DFT results

RPBE//rev-vdW-DF2 gives *CH3 → *CH2 + *H over Ir(211) (remark: not checked against measurements) a reaction energy (each species adsorbed separately) of -0.40 eV.
RPBE//rev-vdW-DF2 gives the reaction Ti(CH3CH(CH2)CH3)I3* + H* → TiI3* + CH3CH(CH3)CH3* on Al-terminated γ-TiAl(110) (remark: this method puts whole depositions too far uphill) a reaction energy (each species adsorbed separately) of -0.76 eV.
r2SCAN+rVV10//rev-vdW-DF2 predicts that the reaction SiI3* → SiI2* + I* on Si-terminated tetragonal MoSi2(112) (remark: not checked against measurements; a pose with a barely broken bond is lower) has a reaction energy (each species adsorbed separately) of -0.51 eV.
rev-vdW-DF2 predicts that *MoO(OH)I2 → *MoO2I2 + *H over Mo(321) (remark: this method puts whole depositions too far uphill; a bond is so stretched that an adsorbate may be little more than its pieces) has a reaction energy (each species adsorbed separately) of -0.74 eV.
RPBE//rev-vdW-DF2 predicts that the elementary step Ta(CH3)2Cl2* → Ta(CH3)2Cl* + Cl* on the N-terminated (10-11) surface of ε-phase TaN (remark: this method puts whole depositions too far uphill) has a reaction energy (each species adsorbed separately) of -0.95 eV.
optB88-vdW//rev-vdW-DF2 gives the surface reaction Zn(C2H5)(ads) + H(ads) → Zn(ads) + C2H6(ads) on W(110) (remark: this method puts whole depositions too far uphill) a reaction energy (each species adsorbed separately) of 0.04 eV.
optB88-vdW//r2SCAN+rVV10 predicts that the reaction N-H* + PH2(tBu) → N-PH(tBu)* + H2 (PH2(tBu) = (tert-butyl)phosphine) on a-Si3N4 with 4.3 NH2/nm² and 4.3 NH/nm² (simulation cell cross-section 1.16 nm²) (remark: not checked against measurements; its edge-sharing tetrahedra may be unusually reactive; one patch of a glass that a learned potential made; the slab has a lower form) has a reaction energy (from the separated reactants to the adsorbed products) of -0.32 eV, a reaction energy (from the separated reactants to the separated products) of -0.21 eV and a desorption energy of the gaseous product of 0.11 eV.
r2SCAN+rVV10 gives the reaction aniline → NHPh* + H* (by N-H scission, opening one of the surface's Si-O bonds) on NH2-covered SiO2(101) in the α-cristobalite phase with an areal density of 4.9 NH2/nm² (simulation cell cross-section 1.63 nm²) (remark: not checked against measurements; the slab has a lower form; the surface is metastable, as it has a lower form) a reaction energy (from the separated reactants to the adsorbed products) of 0.76 eV.
r2SCAN+rVV10//rev-vdW-DF2 predicts that the fragmentation of surface-bound CH3NCH into CH3N and CH adsorbates on ZrSi2(021) (Si as the terminating layer, unit cell edges c < a < b) (remark: not checked against measurements) has a reaction energy (each species adsorbed separately) of -1.12 eV.
r2SCAN on r2SCAN+rVV10 geometries predicts that the reaction Mg-O + H2O → Mg-OH + H-O of one molecule with one Mg-O bond in MgAl2O4 in the amorphous state (3-bond average, typical sites) (remark: the same calculation in r2SCAN+rVV10 missed its lab check on reaction energies; a learned potential made the glass; the search is unsure in glasses with a metal; at some sites the attacked bond doesn't fully break) has a reaction energy (from the free gas and the empty glass, negative if favourable) of 0.76 eV.
RPBE//rev-vdW-DF2 predicts that CH3NC* dissociation to CH2NC* + H* on the RhAl(110) surface exposing both Al and Rh (remark: not checked against measurements) has a reaction energy (each species adsorbed separately) of 1.07 eV.
r2SCAN+rVV10 predicts that the reaction AlMe3 → C3H8Al* + H* (by C-H scission; AlMe3 = trimethylaluminium) at a full inhibitor layer of butanethiol (bound by BuSH → C4H9S* + ½ H2; 5.7 per nm²) on bare Ru(0001) surface (simulation cell cross-section 1.57 nm²) (remark: not checked against measurements; other bonds change too; the inhibitors move aside, over an unknown barrier) has a reaction energy (from the separated reactants to the adsorbed products) of 0.14 eV.
optB88-vdW//r2SCAN+rVV10 predicts that the reaction Si-H* + BCl3 → Si-Cl* + BHCl2 on H/Si0.5Ge0.5(100)-(2×1) (two H per dimer, one on each atom) (simulation cell cross-section 1.22 nm²) (remark: not checked against measurements; one random arrangement of the alloy) has a reaction energy (from the separated reactants to the adsorbed products) of -0.49 eV, a reaction energy (from the separated reactants to the separated products) of -0.28 eV and a desorption energy of the gaseous product of 0.21 eV.
rev-vdW-DF2 predicts that dissociation of adsorbed CH3CHCH into CH3CCH* and H* on Al-terminated Al3Ti(110) (remark: not checked against measurements) has a reaction energy (each species adsorbed separately) of -0.03 eV.
optB88-vdW//rev-vdW-DF2 gives cyclo[CH2CH2CH2CH2CHCH]* -> cyclo[CH2CH2CH2CHCHCH]* + H* on Si-terminated Mo3Si(110) (remark: not checked against measurements) a reaction energy (each species adsorbed separately) of 0.03 eV.
RPBE//r2SCAN+rVV10 gives the reaction Br* + H* → HBr(g) (recombinative desorption) at two bonded surface atoms (Si-Br and Si-H) on otherwise H-passivated Si(110) surface (periodic surface cell, 1.25 nm²) (remark: not checked against measurements) a reaction energy (to the separated products) of 2.45 eV, a reaction energy (to the adsorbed products, before desorption) of 2.36 eV and a desorption energy of the gaseous product of 0.09 eV.
RPBE//rev-vdW-DF2 gives the reaction RhCl(PF3)* → RhCl* + PF3* on Rh(111) precovered with 4.0 CO per nm² (1.01 nm² cell) (remark: this method puts whole depositions too far uphill) a reaction energy (each species adsorbed separately) of -0.09 eV.
RPBE//rev-vdW-DF2 gives the reaction iPr-amd* + CH3OH* → HiPr-amd* + CH3O* on Co(0001) (HiPr-amd: N,N'-diisopropylacetamidine, iPr-amd: N,N'-diisopropylacetamidinate) (remark: not checked against measurements) a reaction energy (each species adsorbed separately) of 0.03 eV.
rev-vdW-DF2 predicts that *SiH2Cl → *SiHCl + *H over Cu(111) (remark: not checked against measurements) has a reaction energy (each species adsorbed separately) of 0.07 eV.
rev-vdW-DF2 gives ligand dissociation (Al(N(CH3)2)3F* → Al(N(CH3)2)2F* + N(CH3)2*) on the Al/Ir termination of IrAl(110) (remark: this method puts whole depositions too far uphill) a reaction energy (each species adsorbed separately) of -0.55 eV.
PBE0-D3(BJ) on r2SCAN+rVV10 geometries gives the reaction Ti-O + NH3 → Ti-NH2 + H-O of one molecule with one Ti-O bond in TiO2 in the amorphous state (representative scissile bond of 2.02 Å, attacked Ti center 6-fold coordinated by O, departing O 3-fold by Ti, angled 109° and 129° from that bond) (remark: the same calculation in r2SCAN+rVV10 missed its lab check on reaction energies; a learned potential made the glass; other bonds change too; the search is unsure in glasses with a metal; the attacked bond doesn't fully break) a reaction energy (from the free gas and the empty glass, negative if favourable) of 1.43 eV.
rev-vdW-DF2 gives the reaction C2H6* → 2 CH3* on Al-terminated θ-CuAl2(001) (remark: not checked against measurements) a reaction energy (each species adsorbed separately) of -0.13 eV.
HSE06-D3(BJ)//r2SCAN+rVV10 predicts that the reaction MoOCl4 → MoOCl3* + Cl* on Cu native-oxide surrogate, Cu2O(100) with 5.6 bridging OH per square nanometer (simulation cell cross-section 1.43 nm²) (remark: not checked against measurements) has a reaction energy (from the separated reactants to the adsorbed products) of -2.25 eV.
rev-vdW-DF2 predicts that the reaction Al(acac)(CH3)* → Al(acac)* + CH3* on Al/Sc-terminated Al3Sc(111) (acac: acetylacetonate) (remark: this method puts whole depositions too far uphill) has a reaction energy (each species adsorbed separately) of 0.50 eV.
r2SCAN+rVV10 gives the reaction C2H3O2* + H* → AcOH at a full inhibitor layer of acetic acid (bound by AcOH + OH* → C2H3O2* + H2O; 5.4 per nm²) on amorphous Al2O3 with 7.2 OH/nm² (simulation cell cross-section 1.11 nm²) (remark: this method missed its lab check on layers' densities and losses; one patch of a glass that a learned potential made; the slab has a lower form) a reaction energy (to the adsorbed products) of 1.31 eV.
ωB97M-V//r2SCAN+rVV10 gives the reaction Hf(NMe2)3* → Hf(NMe2)2* + NMe2* (further dissociation; following Hf(NMe2)4 → Hf(NMe2)3* + NMe2*; the grafted Hf is bonded to three O of the surface) on bare monoclinic HfO2(-111) (1.31 nm² cell) (remark: not checked against measurements) a reaction energy of 1.36 eV.
optB88-vdW//rev-vdW-DF2 predicts that NH2CH2CH2NH2* dissociation to NH2CH2CH2NH* + H* on the NiAl(110) surface exposing both Al and Ni (remark: not checked against measurements) has a reaction energy (each species adsorbed separately) of -0.03 eV.
rev-vdW-DF2 gives SiClI2* dissociation to SiClI* + I* over the Ru/Si-terminated CsCl-type RuSi(110) slab (remark: not checked against measurements) a reaction energy (each species adsorbed separately) of 0.07 eV.
optB88-vdW//rev-vdW-DF2 gives the elementary step SiFCH3* → SiCH3* + F* on the Ni-terminated (100) surface of δ-Ni2Si (axes b < a < c) (remark: not checked against measurements) a reaction energy (each species adsorbed separately) of 0.29 eV.
optB88-vdW//rev-vdW-DF2 predicts that Ti(HI)NI3(ads) → TiNI3(ads) + HI(ads) on mixed-terminated (N/Ti) TiN(100) (remark: this method puts whole depositions too far uphill) has a reaction energy (each species adsorbed separately) of -0.13 eV.
r2SCAN+rVV10//rev-vdW-DF2 predicts that the reaction SiH3OCH(CH3)2* → SiH2OCH(CH3)2* + H* on Si-terminated C49-TiSi2(021) (axes a < c < b) (remark: not checked against measurements) has a reaction energy (each species adsorbed separately) of -1.13 eV.
r2SCAN+rVV10 predicts that the reaction Si-C + H2O → Si-OH + H-C of one molecule with one Si-C bond in hydrogen-free a-SiOC containing 9 at.% carbon (Si42C10O64 cell) (3-bond average, typical sites) (remark: this method missed its lab check on reaction energies; the glass is a bond-switching model) has a reaction energy (from the free gas and the empty glass, negative if favourable) of 0.58 eV.